r²SCAN+D3(BJ)-ATM gives the (100) surface of InGa3Al2P6 [C2] (17.6 Å film) a surface energy of 1.09 J/m².
PET-OMAD-S (machine-learned potential) gives the (010) surface of InAlPAs [Cm] (8.2 Å film) a surface energy of 0.71 J/m².
r²SCAN+rVV10 predicts that the (100) facet of Sc2MnRh3 [Cmmm] (4.4 Å thick layer) has a surface energy of 2.05 J/m².
r²SCAN predicts that the (100) facet of TiMoCu [P4/nmm] (6.2 Å thick layer) has a surface energy of 2.80 J/m².
r²SCAN+SOC gives the (0001) facet of Ta5Mo2 [R-3m] (6.5 Å thick layer) a surface energy of 3.61 J/m².
MACE-MPA-0 (machine-learned potential) gives the (010) facet of Y3Pt2Ni [P2_1/m] (8.7 Å thick layer) a surface energy of 1.15 J/m².
optB88-vdW predicts that the (010) facet of Ta2WMo2 [Fmm2] (4.6 Å thick layer) (remark: doubtful: it includes the strain energy of another functional's geometry) has a surface energy of 2.85 J/m².
r²SCAN+rVV10 gives the (010) surface of Ni3Sn2Sb2 [Cm] (10.1 Å film) a surface energy of 1.16 J/m².